Simulation summary

| crystal | space group | case | functional | closest rhodium–germanium distance, charge state +1 [Å] | Rh dopant offset from the lattice site at q = +1 [Å] | closest rhodium–germanium distance, charge state 0 [Å] | Rh dopant offset from the lattice site at q = 0 [Å] | closest rhodium–germanium distance, charge state -1 [Å] | Rh dopant offset from the lattice site at q = -1 [Å] |
|---|---|---|---|---|---|---|---|---|---|
| diamond-cubic germanium | Fd-3m, #227 | substitutional Rh impurity | DD-RSH-CAM | 2.39 | 0.10 | 2.36 | 0.05 | 2.31 | 0.31 |